Computed values

Fe3CoB8 (space group Pm), (110) facet by r²SCAN => surface energy 2.34 J/m^2